DFT results

We ran rVV10 on As substituting for Te (next to 1 Mo and 2 Nb) in NbMo3Se6Te2 (P1) (1 in 4) (remark: doubtful: it relaxed to a cell whose proportions differ from the given one's by over 8%) and found that its substitution energy is 0.55 eV. We ran r2SCAN+SOC on a Ba-on-La substitution (Ba_La) in AlPd₄La (Cmmm, no. 65) (sublattice concentration 1/6) (remark: doubtful: it includes the strain energy of another functional's geometry) and found that its substitution energy is 1.22 eV.